When the reaction [C6H7N]* + HfCl4 → [C6H7N]·HfCl4* at a full inhibitor layer of aniline (bound by aniline → C6H6N* + H*; 1.7 per nm²) on bare a-HfO2 (1.19 nm² cell) is calculated with ωB97M-V//r2SCAN+rVV10 (remark: not checked against measurements; an unconfirmed saddle; one patch of a glass that a learned potential made), the apparent barrier (transition state vs. separated reactants) is -0.98 eV and the activation barrier from the adsorbed state is 1.77 eV.